Simulation summary

Task: estimate the HSE06 result for gold on the silicon site (Au_Si) in 4H-carborundum (space group P6₃mc) (4H polytype, charge -1, spin 1, on the hexagonal site of Si, about Cs symmetry, nucleus: Si with 4 C at 1.81 to 1.90 Å, 3.06 Å from the atom with the most spin, mean of 3 alike) (remark: the ground state is unsure).
Answer: integrated spin magnetization in the atom's Voronoi volume 0.009 electrons, N_s↑ − N_s↓ in the atom's PAW sphere 0.002 electrons, atomic p spin population ρ_p (PAW sphere) 0.003 electrons and atomic d spin population ρ_d (PAW sphere) 0.001 electrons

Q: What does HSEsol give for the complex formed by gallium on the silicon site and the lithium interstitial (Ga_Si–Liᵢ) in low quartz (silicon dioxide) (in its lowest form at each charge) (remark: not checked against measurements)?
A: The V_rel (q = +1, E_F = VBM) is 12.4 Å^3 and the relaxation volume ΔV_rel of the +1 charge state, Fermi energy at the conduction band edge is 29.1 Å^3.

Task: estimate the DD-PBE0 on HSE06 geometries result for the complex formed by indium on a lattice site and the nickel interstitial (In_Si–Niᵢ) in elemental silicon-I (charge 0, spin 1/2, about Cs symmetry, nucleus: Ni with 5 Si at 2.27 to 2.37 Å and 1 In at 2.53 Å, part of the defect and with the most spin) (remark: transition-metal guests' couplings missed their lab check; much of the isotropic part may be the PAW potential's error; the orbital term is left out, and may be large).
Answer: isotropic component of the nickel-61 hyperfine tensor 35.7 MHz

Task: estimate the rev-vdW-DF2 result for COH on Al-terminated NiAl(100) (remark: some starts fell apart, so it may be short-lived).
Answer: shortest C–Al bond length between adsorbate and surface 2.18 angstrom, intramolecular C–O bond length of the adsorbed species 1.42 angstrom and intramolecular O–H bond length of the adsorbed species 0.97 angstrom